Calculated properties

## GeSi4 (C2/m), Ga substituting for Ge, 1 in 6
PBEsol results
substitution energy: 0.46 eV

## Si3GeSn2 (P3m1)
TPSS results
remark: doubtful
density of states within about 0.4 eV of the Fermi level: 0.088 states/eV per atom